interstitial N at the (131) twin boundary in C54 TiSi2, 1.37 solute atoms per nm², with a the shortest axis and c the longest | PBEsol (remark: not checked against measurements) | segregation energy from the same sort of site in bulk TiSi2 (negative if bound) (most stable site): -1.08 eV